With transition-state theory on r2SCAN on r2SCAN+rVV10 geometries, we obtain for one H2O molecule in amorphous silicon nitride with 20 at.% incorporated H (SiN:H, simulated as Si44N62H26) (remark: not checked against measurements; the glass is a bond-switching model; may hold only below about 10^1 Pa; for the intact gas, which may also react with the glass; may be too low, as a cell with no path isn't counted; uncertain by an order of magnitude or more; a real film may be far more permeable; in some cells the gas reacts beyond the saddle) a base-10 logarithm of the dilute-gas permeability P in mol/(m s Pa) at 25 °C, median across 4 cells of -42.3.
With HSE06 hybrid DFT, we obtain for interstitial H near the interface of pseudomorphic Si on Si0.75Ge0.25(001) (1.3 Å into the Si from interface 1, bonded to 2 Si at charge +1, bonded to 1 Si at charge -1) (remark: one site in one model; this method missed its lab check) a +1/-1 trap level above the Si0.75Ge0.25 valence band edge of 0.58 eV, a (+1/-1) charge transition level below the CBM of Si0.75Ge0.25 of 0.43 eV, a (+1/-1) charge transition level above the Si VBM of 0.75 eV and a trap depth below the Si conduction band, +1/-1 transition of 0.23 eV.
With HSE06 on r2SCAN+rVV10 geometries, we obtain for the 180° DW on (100) in o-Hf0.5Zr0.5O2 (Pca21) (with the tetragonal pattern kept and the polar layers in register, cations ordered in planes that alternate along c, at -1% biaxial strain across the polar axis) (remark: not checked against measurements; the cell's two walls differ) a σ_DW of 220.9 mJ/m² and a barrier to translate the whole wall by one step with each O remaining in its original cation tetrahedron of 91.4 mJ/m².
With r2SCAN+rVV10, we obtain for H2O adsorbed on fluorinated hexagonal La2O3(0001), with 15.0 F per nm² (coverage 0.83 per nm², intact) (remark: one of several forms of this termination; the surface is metastable, as it has a lower form; a bond of the surface opens) a net Bader charge of the adsorbate of 0.03 e and a vacuum level shift upon adsorption of -0.09 eV.
Calculations on the gas-phase dissociation styrene → Ph + C2H3 with r2SCAN-D4//ωB97X-D3(BJ) (remark: not checked against measurements) yield a bond dissociation energy D_0 of 4.59 eV.
With r2SCAN-D4/SMD//B3LYP-D4 with no outer waters, we obtain for the aqueous conversion of [Ru(C10H12N2O8)(H2O)]⁻ (octahedral, doublet, ligand bound by 2 amine N and 3 carboxyl O) to [Ru(C10H12N2O8)]⁻ (octahedral, doublet, ligand bound by 2 amine N and 4 carboxyl O) (balanced by liquid water; ligand, in any protonation state: ethylenediaminetetraacetate) (remark: not checked against measurements) a standard Gibbs energy difference (products − reactants) at 25 °C of -14.8 kJ mol⁻¹.
Calculations on a Ga atom (with a share of the trapped electrons; neighbours O at 1.88, 1.89 and 1.92 Å; nearest metal Ga at 2.59 Å; 1.58 Å from the defect) at an O vacancy (charge 0; the missing O was bonded to 2 Ga and 2 Zn; nearest metals Ga at 1.4 Å, Ga at 1.6 Å, Zn at 2.1 Å, Zn at 2.6 Å and Ga at 3.4 Å) in amorphous GaZnO_x (Ga/Zn = 2/1) with HSE06 on r2SCAN geometries (remark: such values missed their lab check; a learned potential made the glass) yield a ⁷¹Ga C_Q of -20.8 MHz and a quadrupole asymmetry parameter η of 0.69.
With r2SCAN meta-GGA, we obtain for an O atom (bonded to 2 In and 1 Ga; 2.89 Å from the defect) at an O vacancy (charge +2; the missing O was bonded to 2 In and 1 Zn; nearest metals In at 2.5 Å, Zn at 2.6 Å, In at 2.7 Å, Ga at 3.3 Å and Ga at 3.6 Å) in a-InGaZnO4 at a low density of 4.75 g/cm³ (remark: not checked against measurements; a learned potential made the glass; the structure isn't a minimum in HSE06; includes a lasting rearrangement of the glass; without the cell's charged background, about 0.2 eV higher per unit of positive charge; with the core hole its sign may differ) an initial-state O 1s binding energy relative to the average for oxygen in the defect-free film of 0.51 eV and an O 1s binding energy shift in the initial-state approximation, relative to the same atom without the defect of -0.10 eV.